Q: What does r2SCAN+rVV10+SOC give for Pb4S3Te [C2/m]?
A: The calculated VBM–CBM gap is 0.16 eV.